{"formula": "aqueous-phase [CeF(H2O)7]2+", "case": "distorted dodecahedral, doublet", "xc": "B3LYP-D4/C-PCM with no outer waters", "d(Ce–F) [angstrom]": 2.187, "shortest Ce–O(water) distance [angstrom]": 2.585, "largest Ce–O_w bond distance [angstrom]": 2.677}